{"formula": "reaction SiCH3* → CH3* + Si* on Ni-terminated δ-Ni2Si(100) (axes b < a < c) precovered with 13.4 Si per nm²", "case": "surface cell area 1.05 nm²", "xc": "rev-vdW-DF2", "remark": "the surface itself rearranges", "r(C···Si) of the scissile bond in the transition structure [Å]": 2.20, "magnitude of the TS imaginary frequency with the slab atoms held fixed [cm⁻¹]": 229, "net QTAIM charge on the adsorbate in the transition state [e]": -0.19, "zero-point energy contribution to the forward activation barrier [eV]": -0.06}